Computed values

Compound  Symmetry  System  Functional  Remark  Result
Mg2ZnSe2S  Cmc21  F on Se's site  r2SCAN with HSE06 band edges  -  zero phonon line (hole capture at charge 0) 2.66 eV; relaxation energy (hole capture at charge 0) 1.16 eV; mean phonon energy (hole capture at charge 0) 24 meV; lower bound on the Huang Rhys factor (hole capture at charge 0) 48.2; classical barrier to nonradiative capture (hole capture at charge 0) 0.48 eV; emission peak if radiative (hole capture at charge 0) 1.49 eV
HoBi₂O₄Cl(102) slab  P4/mmm  terminated by O over O and Bi, from the bulk band edges  r2SCAN  4f levels left out  ionization energy 6.03 eV
pyrite-type iron diselenide  -  Sb_Se, growth conditions most conducive to defect formation  r2SCAN with HSE06 band edges  -  formation energy with Fermi level at valence band top (charge 0) 2.21 eV; formation energy with Fermi level at valence band top (charge -1) 3.37 eV
Tl2HgI2F2  C2/m  -  r2SCAN+rVV10  -  exfoliation energy 17.8 meV/Å²; exfoliation energy 73 meV/atom; layer ionisation energy 5.75 eV
CrB4  Immm  B and Cr on each other's sites, charge: 0  r2SCAN  ends as another defect, in which an exchanged atom lies far from the site that it was given  energy to exchange two nearby atoms 6.25 eV
alpha-silver aluminum oxide  -  Si_Al  DD-RSH-CAM  -  transition level above valence band (+1/0) 3.42 eV; transition level below conduction band (+1/0) 0.07 eV
KF·2H₂O  Pmc2₁  Cl_O, under growth conditions most conducive to the defect, on the 2a site at (0, 0.3, 0.29)  r2SCAN+rVV10 with HSE06 band edges  -  formation energy with Fermi level in mid gap 2.04 eV
Pd₅InAs(100) slab  P4/mmm  terminated by half a layer of Pd₂In over Pd₃As  r2SCAN  -  tensile surface stress averaged over directions 1.1 N/m
double perovskite Ba₂NiMoO₆  -  Mo and Ni on each other's sites, charge: 0  r2SCAN+U  -  energy to exchange two nearby atoms 2.91 eV
Fe₂MnGa(112) slab  I4/mmm  terminated by Fe₂MnGa over Fe₂MnGa  r2SCAN  -  outer atoms move out from slab middle (Ga) 0.16 Å; outer atoms move out from slab middle (Mn) 0.16 Å; outer atoms move out from slab middle (Fe) -0.10 Å
1T-titanium(IV) sulfide  -  Tiᵢ, growth conditions most conducive to defect formation  r2SCAN+rVV10 with HSE06 band edges  further charges may be stable; Its formation energy is below zero at every Fermi level, so either the crystal takes up this defect in bulk, or a competing phase that would limit it isn't listed  formation energy with Fermi level at valence band top (charge +4) -2.95 eV; formation energy with Fermi level at valence band top (charge +3) -2.36 eV; formation energy with Fermi level at valence band top (charge +2) -1.76 eV; formation energy with Fermi level at valence band top (charge +1) -1.15 eV; formation energy with Fermi level at valence band top (charge 0) -0.53 eV
marcasite-type ruthenium ditelluride  Pnnm  F_Te, growth conditions most conducive to defect formation  r2SCAN with HSE06 band edges  -  formation energy with Fermi level at valence band top (charge +1) 2.06 eV; formation energy with Fermi level at valence band top (charge 0) 2.20 eV; formation energy with Fermi level at valence band top (charge -1) 2.58 eV; formation energy with Fermi level at valence band top (charge -2) 3.73 eV; formation energy with Fermi level at valence band top (charge -3) 5.22 eV
BaNbSbO₆  P3̄1c  Eu_Ba  r2SCAN with HSE06 band edges  -  zero phonon line (hole capture at charge 0) 2.53 eV; relaxation energy (hole capture at charge 0) 0.46 eV; mean phonon energy (hole capture at charge 0) 52 meV; lower bound on the Huang Rhys factor (hole capture at charge 0) 8.7; classical barrier to nonradiative capture (hole capture at charge 0) 2.35 eV; emission peak if radiative (hole capture at charge 0) 2.07 eV
Ba2LaAg5S6  C2/m  Ba on La's site  HSE06  -  transition level above valence band (0/-1) 0.06 eV; transition level below conduction band (0/-1) 2.19 eV
alpha-quartz germanium oxide  P3₁21  P_Ge–V_Ge  PBE0  P_Ge–v_Ge(-3) may not be converged; P_Ge–v_Ge can rearrange into a lower defect  transition level above valence band (-1/-3) 4.65 eV
gray elemental selenium  -  V_Se  DD-RSH-CAM  From another starting structure this defect rearranged the whole cell, so a lower form exists, its energies are upper limits, and its levels may be wrong  transition level above valence band (+2/+1) 0.09 eV; transition level below conduction band (+2/+1) 1.53 eV; transition level above valence band (-1/-2) 1.29 eV; transition level below conduction band (-1/-2) 0.33 eV